Calculated properties

Compound, Theory, Remark, ε∞, Static relative permittivity
amorphous As31Se58Te11, r2SCAN+rVV10, a learned potential made the glass, 9.37, 17.3
amorphous Pb₁₇Nb₁₀.₂Zr₇.₆Bi₃O₆₂.₂, r2SCAN+rVV10, a learned potential made the glass; the cells have voids, 4.65, 24.1
amorphous Si₃.₄Al₂.₄Te₂₈O₆₆.₃, r2SCAN+rVV10, a learned potential made the glass, 4.24, 21.1
amorphous Si₃₉.₂B₃.₄O₅.₂N₅₂.₂, r2SCAN+rVV10, a learned potential made the glass, 3.95, 7.81
"amorphous germanium-arsenic-selenium (32 at.% Ge, 28 at.% As and 40 at.% Se)", r2SCAN+rVV10, a learned potential made the glass, 10.2, 15.1
amorphous Si72N28 at 2.377 g/cm³, r2SCAN+rVV10, a learned potential made the glass, 11.0, 13.3
amorphous Sn64W20Al16 oxide, r2SCAN+rVV10, a learned potential made the glass, 3.94, 12.6
amorphous In₂₁.₂Si₉.₇Al₅Zn₂.₇O₆₁.₄, r2SCAN+rVV10, a learned potential made the glass, 3.49, 11.1